First-principles data

LAK on r2SCAN geometries gives an O atom (bonded to 1 In, 1 Ga and 2 Zn at 1.91 to 2.37 Å) in amorphous InGaZnO4 generated with a cooling rate of 270 K/ps (defect-free quenched configuration #4) (remark: such values missed their lab check; a learned potential made the glass) a C_Q(¹⁷O) of 4.89 MHz.